Relaxed structures from a DFT study of Fe on Ga's site next to Si on Ga's site in Ga2O3 (C2/m)

They can include metastable forms and reference structures, such as a clean host or a free molecule. Learned potentials proposed many of the starting structures, and made any amorphous part.

A periodic cell (FeGa66O102Si, net moment 4 μB), relaxed in DD-r2SCAN (26.5% exact exchange):
170
Lattice="-3.3153 -4.5262 -11.2031 -1.3831 -12.0698 5.6015 -10.7797 6.0349 -5.6015" pbc="T T T"
Ga -13.391 1.507 -15.152
O -12.973 -4.519 -13.402
O -12.946 -1.518 -13.389
O -12.967 1.5 -13.384
Ga -10.087 -3.007 -12.851
Ga -10.079 0.009 -12.861
O -9.094 -1.502 -12.568
O -9.094 -4.51 -12.538
Ga -13.287 -6.042 -12.238
Ga -13.296 -3.026 -12.238
Ga -13.283 -0.009 -12.238
O -11.426 -5.907 -11.594
O -5.366 -4.557 -11.553
O -11.406 -0.004 -11.564
O -11.399 -3.016 -11.549
O -13.523 -7.544 -10.909
O -13.489 -4.495 -10.853
O -7.368 -3.021 -10.845
O -13.449 -1.513 -10.843
O -7.465 -6.006 -10.652
Ga -11.585 -10.551 -10.17
Fe -11.571 -7.529 -10.157
Ga -11.617 -4.542 -10.172
Ga -5.491 -3.011 -10.156
Ga -11.565 -1.512 -10.175
Ga -11.582 1.507 -10.162
Ga -5.496 -6.031 -10.136
O -9.512 -7.376 -9.772
O -3.607 -6.038 -9.829
O -9.563 -4.669 -9.785
O -9.662 -1.541 -9.845
O -9.688 1.496 -9.829
Ga -8.7 -0.014 -9.553
Ga -8.676 -9.011 -9.546
Si -8.669 -6.017 -9.521
Ga -8.677 -3.044 -9.547
O -11.908 -12.081 -9.02
O -11.974 -9.152 -8.972
O -5.843 -7.548 -9.008
O -11.99 -5.91 -8.961
O -5.827 -4.515 -9.001
O -11.853 -3.02 -9.024
O -5.85 -1.509 -9.005
O -11.91 -0.009 -9.018
O -11.939 3.014 -9.003
O -8.259 -6.011 -7.936
O -8.244 -12.057 -7.796
O -8.248 -9.04 -7.784
O -8.247 -3.014 -7.787
O -8.257 0.003 -7.787
Ga -5.396 -10.561 -7.255
Ga -11.481 -9.061 -7.254
Ga -11.472 -0.004 -7.253
Ga -5.383 -13.582 -7.249
Ga -5.388 -7.544 -7.248
Ga -11.486 -6.016 -7.25
Ga -5.369 -4.523 -7.243
Ga -11.462 -3.022 -7.248
Ga -5.386 -1.507 -7.244
Ga -11.495 3.016 -7.238
O -4.412 -12.065 -6.984
O -4.416 -9.051 -6.966
O -10.49 -7.535 -6.995
O -4.402 -6.04 -6.958
O -10.484 -1.508 -6.96
O -10.503 1.513 -6.956
O -10.503 4.516 -6.959
O -10.476 -10.561 -6.937
O -10.464 -4.522 -6.948
O -4.403 -3.012 -6.943
Ga -8.585 -13.561 -6.645
Ga -8.591 -10.559 -6.636
Ga -8.612 -7.551 -6.639
Ga -8.59 -4.502 -6.632
Ga -2.503 -3.018 -6.64
Ga -8.591 -1.498 -6.631
Ga -8.6 1.514 -6.634
O -6.717 -13.583 -5.957
O -6.723 -10.554 -5.959
O -6.741 -7.521 -5.986
O -6.727 -4.538 -5.982
O -6.716 -1.509 -5.954
O -6.717 1.503 -5.956
O -12.801 -9.052 -5.946
O -12.806 -6.035 -5.946
O -8.768 -6.034 -5.3
O -8.752 -12.074 -5.24
O -8.763 -9.046 -5.24
O -2.672 -4.534 -5.24
O -8.752 -3.01 -5.238
O -2.684 -1.51 -5.226
O -8.759 0.001 -5.239
O -8.761 3.007 -5.242
Ga -6.884 -12.07 -4.557
Ga -6.895 -9.054 -4.56
Ga -12.974 -7.547 -4.559
Ga -6.881 -6.036 -4.581
Ga -6.883 -3.007 -4.555
Ga -6.88 0.006 -4.559
Ga -6.879 3.02 -4.571
O -11.074 -7.551 -4.255
O -4.989 -6.04 -4.251
O -4.989 -15.092 -4.23
O -4.999 -12.071 -4.229
O -5.005 -9.046 -4.242
O -11.073 -4.527 -4.248
O -4.988 -3.018 -4.22
O -11.076 -1.51 -4.248
O -4.981 0.006 -4.218
O -11.079 1.515 -4.249
Ga -3.991 -13.578 -3.964
Ga -4.018 -10.56 -3.952
Ga -4.003 -7.548 -3.96
Ga -10.092 -6.039 -3.974
Ga -4.004 -4.533 -3.963
Ga -10.09 -3.017 -3.952
Ga -10.097 0.002 -3.957
Ga -10.094 -9.06 -3.948
Ga -4.005 -1.506 -3.928
Ga -10.082 3.015 -3.949
O -7.235 -10.56 -3.408
O -7.239 -7.535 -3.426
O -7.222 -4.532 -3.433
O -7.204 -1.502 -3.405
O -7.215 1.511 -3.41
O -3.564 -13.578 -2.187
O -3.577 -10.554 -2.188
O -9.641 -9.054 -2.187
O -3.537 -7.554 -2.201
O -9.655 -6.046 -2.214
O -3.551 -4.539 -2.2
O -9.613 -3.018 -2.202
O -3.54 1.524 -2.193
O -3.61 -1.514 -2.131
Ga -6.785 -7.543 -1.658
Ga -6.794 -4.548 -1.66
Ga -6.774 -10.559 -1.647
Ga -6.775 -1.492 -1.636
O -5.793 -12.067 -1.352
O -5.793 -9.047 -1.371
O -5.777 -6.045 -1.389
O -11.881 -4.54 -1.375
O -5.818 -3.028 -1.328
Ga -3.894 -12.069 -1.041
Ga -3.897 -9.054 -1.04
Ga -9.982 -7.538 -1.039
Ga -3.892 -6.054 -1.05
Ga -9.969 -4.526 -1.036
Ga -3.921 -3.061 -1.049
Ga -3.898 0.041 -1.041
O -2.019 -9.054 -0.366
O -8.103 -7.564 -0.364
O -2.025 -6.029 -0.364
O -8.112 -4.637 -0.401
O -2.066 -2.985 -0.351
O -10.162 -6.063 0.343
O -4.061 -4.517 0.346
O -4.06 -10.556 0.358
O -4.059 -7.54 0.35
Ga -2.192 -10.566 1.044
Ga -2.189 -7.548 1.037
Ga -2.189 -4.527 1.038
O -6.363 -9.036 1.36
O -6.35 -5.988 1.361
Ga -5.384 -10.546 1.645
Ga -5.389 -7.516 1.643
O -2.545 -12.078 2.199
O -2.53 -9.054 2.188
O -2.541 -6.032 2.183
Ga -2.085 -12.079 3.961

A periodic cell (FeGa66O102Si, charge +2, net moment 4 μB), relaxed in r2SCAN:
170
Lattice="-3.3555 -4.5596 -11.2827 -1.3864 -12.1589 5.6413 -10.8701 6.0794 -5.6413" pbc="T T T"
Ga -13.525 1.519 -15.27
O -13.072 -4.556 -13.476
O -13.058 -1.516 -13.482
O -13.05 1.529 -13.494
Ga -10.183 -0.01 -12.965
Ga -10.185 -3.042 -12.944
O -9.186 -1.522 -12.671
O -9.195 -4.56 -12.634
Ga -13.418 -6.065 -12.313
Ga -13.406 -3.031 -12.321
Ga -13.399 0.007 -12.332
O -11.52 -6.084 -11.62
O -5.399 -4.565 -11.629
O -11.512 -3.043 -11.629
O -11.505 0.019 -11.648
O -13.583 -7.596 -10.907
O -7.449 -6.09 -10.905
O -13.571 -4.559 -10.91
O -7.451 -3.043 -10.923
O -13.561 -1.509 -10.92
Ga -11.679 -10.644 -10.256
Ga -11.696 -7.597 -10.235
Ga -5.556 -6.082 -10.235
Ga -11.679 -4.557 -10.227
Ga -5.572 -3.05 -10.221
Ga -11.67 -1.513 -10.235
Ga -11.665 1.534 -10.243
O -9.78 -7.62 -9.88
O -3.647 -6.082 -9.903
O -9.759 -1.506 -9.907
O -9.738 1.579 -9.939
O -9.761 -4.574 -9.846
Ga -8.777 -9.143 -9.666
Ga -8.789 -6.104 -9.624
Ga -8.776 -3.032 -9.61
Ga -8.781 0.028 -9.628
O -12.044 -12.153 -9.098
O -12.026 -9.122 -9.082
O -5.935 -7.603 -9.08
O -12.012 -6.09 -9.054
O -5.948 -4.577 -9.058
O -12.018 -3.039 -9.072
O -5.93 -1.525 -9.073
O -12.003 0.02 -9.086
O -11.957 3.075 -9.091
O -8.29 -12.194 -7.872
O -8.319 -9.15 -7.874
O -8.315 0.014 -7.853
O -8.32 -3.05 -7.827
O -8.411 -6.172 -7.747
Ga -5.444 -13.675 -7.29
Ga -5.441 -10.631 -7.305
Ga -11.567 -9.15 -7.317
Ga -5.438 -7.589 -7.323
Ga -11.562 -6.075 -7.29
Ga -5.464 -4.565 -7.287
Ga -11.564 -3.035 -7.302
Ga -5.459 -1.525 -7.299
Ga -11.558 0.006 -7.306
Ga -11.56 3.05 -7.296
O -4.459 -12.152 -7
O -10.556 -10.651 -7.039
O -4.465 -9.103 -6.995
O -10.521 -7.617 -6.982
O -4.458 -6.077 -6.998
O -10.573 -4.564 -6.969
O -4.471 -3.049 -7.006
O -10.572 -1.518 -7.012
O -10.571 1.529 -7.02
O -10.568 4.577 -7.028
Ga -8.666 -13.703 -6.696
Ga -8.654 -10.701 -6.728
Fe -8.674 -7.653 -6.698
Ga -2.552 -3.037 -6.691
Ga -8.668 -1.498 -6.69
Ga -8.669 1.526 -6.69
Ga -8.695 -4.506 -6.622
O -6.874 -7.564 -6.051
O -6.785 -13.679 -5.995
O -6.8 -10.605 -6.008
O -12.871 -9.075 -5.997
O -12.893 -6.092 -5.99
O -6.832 -4.616 -5.987
O -12.883 -3.08 -5.983
O -6.793 -1.531 -5.989
O -6.791 1.529 -6.004
O -8.833 -12.142 -5.299
O -8.846 -9.025 -5.329
O -2.687 -4.538 -5.285
O -8.841 -3.042 -5.258
O -2.716 -1.519 -5.283
O -8.839 -0.001 -5.282
O -8.837 3.048 -5.289
O -8.946 -6.018 -5.05
Ga -6.958 -12.171 -4.589
Ga -6.928 -9.135 -4.58
Ga -13.101 -7.572 -4.603
Ga -6.947 -3.017 -4.565
Ga -6.959 0.004 -4.584
Ga -6.952 3.033 -4.596
Ga -6.956 -6.046 -4.529
O -5.046 -15.205 -4.263
O -5.053 -12.151 -4.261
O -5.035 -9.112 -4.28
O -5.038 -6.085 -4.278
O -5.041 -3.046 -4.269
O -11.154 -1.549 -4.26
O -5.05 -0.007 -4.267
O -11.162 1.513 -4.258
O -11.058 -7.417 -4.238
O -11.077 -4.693 -4.21
Ga -4.066 -13.677 -3.973
Ga -4.045 -10.639 -3.976
Ga -10.168 -9.052 -3.975
Ga -4.029 -7.597 -3.98
Ga -4.038 -4.562 -3.989
Ga -10.162 -3.058 -3.951
Ga -4.056 -1.522 -3.975
Ga -10.172 -0.013 -3.972
Ga -10.167 3.034 -3.974
Si -10.179 -6.05 -3.941
O -7.333 -10.63 -3.446
O -7.276 -7.605 -3.45
O -7.278 -4.532 -3.404
O -7.309 -1.512 -3.416
O -7.307 1.522 -3.432
O -9.751 -6.065 -2.356
O -3.587 -13.678 -2.202
O -3.569 -10.646 -2.205
O -9.705 -9.094 -2.216
O -3.554 -7.612 -2.209
O -3.557 -4.562 -2.22
O -9.715 -3.04 -2.184
O -3.571 -1.523 -2.204
O -3.57 1.506 -2.213
Ga -6.845 -10.638 -1.667
Ga -6.81 -7.603 -1.665
Ga -6.802 -4.554 -1.637
Ga -6.829 -1.518 -1.647
O -5.856 -12.159 -1.385
O -5.833 -9.128 -1.391
O -5.817 -6.084 -1.381
O -11.963 -4.561 -1.376
O -5.826 -3.032 -1.346
Ga -3.95 -12.16 -1.055
Ga -3.901 -6.088 -1.062
Ga -3.912 -3.045 -1.056
Ga -3.921 -9.129 -1.049
Ga -10.063 -7.605 -1.039
Ga -10.07 -4.538 -1.027
Ga -3.931 -0.005 -1.045
O -8.179 -7.574 -0.397
O -2.024 -6.091 -0.36
O -8.177 -4.573 -0.372
O -2.03 -3.038 -0.359
O -10.227 -6.072 0.309
O -4.077 -4.571 0.341
O -4.099 -10.653 0.356
O -4.073 -7.622 0.351
Ga -2.227 -10.652 1.045
Ga -2.193 -7.608 1.049
Ga -2.194 -4.568 1.042
O -6.429 -9.127 1.355
O -6.415 -6.099 1.359
Ga -5.421 -7.621 1.641
Ga -5.444 -10.649 1.659
O -2.552 -12.155 2.208
O -2.498 -9.145 2.203
O -2.551 -6.086 2.204
Ga -2.101 -12.152 3.99

A periodic cell (FeGa66O102Si, charge +1, net moment 5 μB), relaxed in r2SCAN:
170
Lattice="-3.3555 -4.5596 -11.2827 -1.3864 -12.1589 5.6413 -10.8701 6.0794 -5.6413" pbc="T T T"
Ga -13.529 1.511 -15.269
O -13.12 -4.527 -13.486
O -13.059 -1.519 -13.491
O -13.116 1.487 -13.479
Ga -10.173 -0.002 -12.953
Ga -10.168 -3.039 -12.945
O -9.18 -1.518 -12.658
O -9.181 -4.563 -12.649
Ga -13.423 -6.067 -12.334
Ga -13.389 -3.019 -12.324
Ga -13.387 -0.02 -12.317
O -11.536 -6.062 -11.649
O -5.387 -4.562 -11.637
O -11.513 -3.032 -11.646
O -11.509 -0.004 -11.643
O -13.587 -7.59 -10.93
O -7.431 -6.1 -10.897
O -13.598 -4.525 -10.944
O -7.439 -3.048 -10.92
O -13.581 -1.518 -10.937
Ga -11.698 -10.644 -10.248
Ga -11.709 -7.597 -10.239
Ga -5.55 -6.07 -10.236
Ga -11.695 -4.549 -10.245
Ga -5.553 -3.043 -10.235
Ga -11.671 -1.518 -10.232
Ga -11.68 1.519 -10.233
O -9.797 -7.596 -9.904
O -3.655 -6.092 -9.898
O -9.787 -4.545 -9.92
O -9.767 -1.517 -9.907
O -9.767 1.524 -9.913
Ga -8.812 -9.127 -9.645
Ga -8.81 -6.067 -9.644
Ga -8.777 -3.037 -9.617
Ga -8.777 0.004 -9.619
O -12.043 -12.16 -9.083
O -12.061 -9.126 -9.085
O -12.062 -6.068 -9.091
O -5.898 -4.576 -9.074
O -12.046 -3.034 -9.083
O -5.907 -1.536 -9.069
O -12.037 0.001 -9.081
O -12.045 3.034 -9.067
O -5.864 -7.601 -8.907
O -8.326 -9.152 -7.878
O -8.327 -6.044 -7.875
O -8.31 -12.159 -7.85
O -8.311 -3.038 -7.843
O -8.313 0.003 -7.845
Ga -5.44 -13.657 -7.305
Ga -5.461 -10.602 -7.311
Ga -11.598 -9.127 -7.312
Si -5.431 -7.6 -7.318
Ga -11.601 -6.072 -7.316
Ga -5.461 -4.599 -7.304
Ga -11.574 -3.039 -7.308
Ga -5.442 -1.547 -7.294
Ga -11.567 0 -7.308
Ga -11.577 3.042 -7.289
O -4.54 -8.968 -7.064
O -4.539 -6.233 -7.06
O -4.465 -12.117 -7.015
O -10.579 -10.632 -7.02
O -10.611 -7.599 -7.04
O -10.586 -4.565 -7.023
O -4.465 -3.086 -7.004
O -10.577 -1.521 -7.02
O -10.582 1.523 -7.01
O -10.584 4.562 -7.015
Fe -8.679 -7.598 -6.761
Ga -8.658 -13.68 -6.69
Ga -8.671 -10.65 -6.685
Ga -8.678 -4.547 -6.682
Ga -2.555 -3.054 -6.678
Ga -8.667 -1.515 -6.688
Ga -8.665 1.523 -6.694
O -6.639 -7.598 -6.189
O -6.774 -13.675 -5.996
O -6.772 -10.628 -5.999
O -12.922 -9.139 -5.996
O -12.918 -6.085 -5.998
O -6.775 -4.571 -5.995
O -6.779 -1.524 -5.991
O -6.777 1.517 -5.995
O -8.825 -12.157 -5.282
O -8.793 -9.119 -5.28
O -8.797 -6.08 -5.281
O -2.723 -4.591 -5.29
O -8.833 -3.043 -5.283
O -2.71 -1.534 -5.275
O -8.835 0.003 -5.283
O -8.83 3.04 -5.291
Ga -6.94 -12.178 -4.584
Ga -6.935 -9.161 -4.586
Ga -13.075 -7.604 -4.588
Ga -6.936 -6.038 -4.587
Ga -6.945 -3.02 -4.585
Ga -6.944 0.007 -4.59
Ga -6.941 3.039 -4.6
O -5.034 -15.206 -4.265
O -5.032 -12.166 -4.263
O -5.028 -9.127 -4.301
O -11.155 -7.603 -4.286
O -5.028 -6.069 -4.293
O -11.159 -4.565 -4.278
O -11.165 -1.519 -4.274
O -5.034 -0.001 -4.252
O -11.172 1.528 -4.258
O -5.035 -3.034 -4.249
Ga -4.042 -13.687 -3.973
Ga -4.042 -10.647 -3.973
Ga -10.154 -9.117 -3.99
Ga -4.052 -7.599 -3.985
Ga -10.161 -6.082 -3.994
Ga -4.039 -4.551 -3.963
Ga -10.176 -3.041 -3.984
Ga -4.037 -1.517 -3.962
Ga -10.177 0.002 -3.991
Ga -10.158 3.037 -3.987
O -7.245 -7.598 -3.495
O -7.288 -10.659 -3.427
O -7.295 -4.54 -3.428
O -7.309 -1.508 -3.428
O -7.299 1.524 -3.431
O -3.585 -13.698 -2.197
O -3.579 -10.648 -2.204
O -9.693 -9.116 -2.214
O -3.583 -7.603 -2.215
O -9.701 -6.077 -2.216
O -3.57 -4.555 -2.19
O -9.718 -3.025 -2.208
O -3.562 -1.527 -2.186
O -3.564 1.52 -2.204
Ga -6.824 -10.655 -1.651
Ga -6.828 -7.6 -1.688
Ga -6.832 -4.552 -1.654
Ga -6.832 -1.514 -1.659
O -5.839 -12.181 -1.365
O -5.839 -9.122 -1.394
O -5.837 -6.076 -1.391
O -11.968 -4.545 -1.379
O -5.84 -3.033 -1.357
Ga -10.054 -7.598 -1.059
Ga -3.925 -6.088 -1.052
Ga -10.06 -4.554 -1.059
Ga -3.932 -12.17 -1.04
Ga -3.929 -9.125 -1.049
Ga -3.933 -3.039 -1.031
Ga -3.916 0.005 -1.047
O -2.041 -9.119 -0.364
O -8.164 -7.599 -0.379
O -2.038 -6.079 -0.363
O -8.176 -4.553 -0.361
O -2.03 -3.042 -0.297
O -4.095 -10.638 0.357
O -4.093 -7.591 0.355
O -10.227 -6.085 0.35
O -4.081 -4.54 0.381
Ga -2.204 -10.641 1.046
Ga -2.202 -7.605 1.04
Ga -2.196 -4.574 1.042
O -6.419 -9.12 1.371
O -6.434 -6.088 1.354
Ga -5.426 -10.638 1.665
Ga -5.43 -7.599 1.66
O -2.555 -12.16 2.204
O -2.55 -9.115 2.203
O -2.545 -6.069 2.202
Ga -2.084 -12.149 3.975

A periodic cell (FeGa66O102Si, net moment 4 μB), relaxed in r2SCAN:
170
Lattice="-3.3555 -4.5596 -11.2827 -1.3864 -12.1589 5.6413 -10.8701 6.0794 -5.6413" pbc="T T T"
Ga -13.515 1.518 -15.259
O -13.08 -4.552 -13.496
O -13.054 -1.528 -13.484
O -13.072 1.513 -13.48
Ga -10.174 0.008 -12.955
Ga -10.18 -3.03 -12.945
O -9.18 -1.514 -12.659
O -9.182 -4.545 -12.628
Ga -13.405 -6.084 -12.326
Ga -13.415 -3.047 -12.327
Ga -13.4 -0.007 -12.327
O -11.53 -5.958 -11.668
O -5.423 -4.591 -11.632
O -11.502 -3.038 -11.629
O -11.509 -0.003 -11.644
O -13.629 -7.597 -10.978
O -13.608 -4.53 -10.933
O -7.44 -3.044 -10.925
O -13.568 -1.524 -10.923
O -7.541 -6.056 -10.73
Ga -11.684 -10.631 -10.243
Fe -11.682 -7.583 -10.222
Ga -5.554 -6.077 -10.206
Ga -11.718 -4.573 -10.245
Ga -5.547 -3.034 -10.227
Ga -11.668 -1.523 -10.246
Ga -11.684 1.518 -10.233
O -3.648 -6.083 -9.898
O -9.651 -4.706 -9.854
O -9.75 -1.554 -9.912
O -9.775 1.506 -9.897
O -9.613 -7.43 -9.843
Ga -8.759 -9.077 -9.614
Si -8.754 -6.065 -9.59
Ga -8.756 -3.069 -9.612
Ga -8.779 -0.016 -9.618
O -12.021 -12.17 -9.085
O -5.908 -7.604 -9.072
O -5.893 -4.549 -9.065
O -11.967 -3.042 -9.087
O -5.917 -1.521 -9.07
O -12.023 -0.009 -9.082
O -12.051 3.037 -9.068
O -12.067 -9.206 -9.047
O -12.095 -5.967 -9.037
O -8.332 -6.06 -7.995
O -8.308 -12.146 -7.851
O -8.316 -9.106 -7.841
O -8.314 -3.037 -7.841
O -8.322 0.002 -7.842
Ga -5.446 -10.639 -7.309
Ga -11.578 -9.127 -7.31
Ga -5.438 -7.6 -7.302
Ga -11.586 -6.062 -7.308
Ga -5.42 -4.557 -7.297
Ga -11.56 -3.043 -7.301
Ga -5.438 -1.518 -7.298
Ga -11.57 -0.002 -7.306
Ga -11.593 3.04 -7.292
O -4.454 -12.155 -7.033
O -10.567 -10.639 -6.99
O -4.458 -9.118 -7.017
O -10.581 -7.59 -7.044
O -4.444 -6.084 -7.01
O -10.556 -4.557 -7.004
O -4.446 -3.034 -6.995
O -10.574 -1.518 -7.011
O -10.593 1.525 -7.008
O -10.592 4.55 -7.01
Ga -8.66 -13.662 -6.693
Ga -8.667 -10.637 -6.685
Ga -8.688 -7.607 -6.688
Ga -8.667 -4.537 -6.681
Ga -2.532 -3.04 -6.688
Ga -8.667 -1.509 -6.679
Ga -8.675 1.525 -6.682
O -6.776 -13.684 -5.997
O -6.782 -10.632 -5.999
O -12.906 -9.119 -5.988
O -6.801 -7.576 -6.027
O -12.911 -6.08 -5.988
O -6.787 -4.572 -6.023
O -6.776 -1.521 -5.994
O -6.776 1.514 -5.996
O -8.827 -12.163 -5.28
O -8.839 -9.114 -5.28
O -8.844 -6.078 -5.341
O -2.7 -4.566 -5.281
O -8.828 -3.033 -5.277
O -2.712 -1.521 -5.265
O -8.834 0.001 -5.278
O -8.835 3.031 -5.282
Ga -6.943 -12.159 -4.588
Ga -6.955 -9.12 -4.592
Ga -13.078 -7.602 -4.591
Ga -6.94 -6.08 -4.612
Ga -6.943 -3.03 -4.585
Ga -6.939 0.005 -4.59
Ga -6.938 3.042 -4.602
O -5.033 -15.202 -4.258
O -5.043 -12.16 -4.257
O -5.05 -9.112 -4.27
O -11.164 -7.607 -4.281
O -5.033 -6.084 -4.279
O -11.163 -4.56 -4.275
O -11.166 -1.521 -4.275
O -11.17 1.526 -4.276
O -5.032 -3.041 -4.248
O -5.025 0.006 -4.245
Ga -4.027 -13.678 -3.989
Ga -4.055 -10.637 -3.979
Ga -10.177 -9.128 -3.974
Ga -4.04 -7.603 -3.986
Ga -10.175 -6.084 -3.999
Ga -4.04 -4.566 -3.989
Ga -10.172 -3.039 -3.975
Ga -4.041 -1.518 -3.954
Ga -10.18 0.003 -3.982
Ga -10.165 3.038 -3.975
O -7.309 -7.591 -3.451
O -7.292 -4.565 -3.456
O -7.304 -10.638 -3.433
O -7.275 -1.513 -3.428
O -7.285 1.522 -3.434
O -3.583 -13.678 -2.202
O -3.596 -10.633 -2.204
O -9.709 -9.121 -2.203
O -3.558 -7.61 -2.217
O -9.721 -6.09 -2.228
O -3.571 -4.572 -2.215
O -9.682 -3.041 -2.214
O -3.561 1.535 -2.209
O -3.631 -1.525 -2.146
Ga -6.829 -10.637 -1.661
Ga -6.838 -7.599 -1.672
Ga -6.85 -4.58 -1.671
Ga -6.833 -1.505 -1.647
O -5.839 -12.156 -1.364
O -5.839 -9.114 -1.384
O -5.824 -6.089 -1.401
O -11.972 -4.572 -1.383
O -5.864 -3.05 -1.341
Ga -3.924 -6.098 -1.059
Ga -3.953 -3.083 -1.057
Ga -3.931 0.04 -1.05
Ga -3.926 -12.158 -1.048
Ga -3.928 -9.121 -1.05
Ga -10.06 -7.595 -1.048
Ga -10.045 -4.56 -1.042
O -2.034 -9.122 -0.365
O -8.165 -7.619 -0.365
O -2.041 -6.073 -0.363
O -8.172 -4.662 -0.393
O -2.082 -3.007 -0.351
O -4.089 -7.597 0.35
O -10.239 -6.104 0.344
O -4.095 -4.55 0.346
O -4.091 -10.635 0.357
Ga -2.204 -7.603 1.045
Ga -2.204 -4.56 1.047
Ga -2.206 -10.644 1.051
O -6.409 -9.102 1.372
O -6.395 -6.034 1.372
Ga -5.424 -10.624 1.659
Ga -5.426 -7.572 1.658
O -2.569 -12.166 2.214
O -2.555 -9.121 2.204
O -2.566 -6.076 2.199
Ga -2.096 -12.167 3.988
Ga -2.079 -9.123 3.98
